Calculated properties

| Crystal | Space group | Case | Functional | Remark | Binding energy E_b (positive values indicate an attractive interaction) [eV] |
|---|---|---|---|---|---|
| Cu | Fm-3m | W-S pair (W on Cu's site and S on Cu's site), 108-site supercell, 5.02 Å apart, on lattice sites 5.05 Å apart, sharing 1 host neighbour | RPBE on rescaled r2SCAN geometries | the same calculation in r2SCAN missed its lab check on indium's pairs in Cu and Ag; the interaction reaches far, so further shells and periodic images may matter | 0.141 |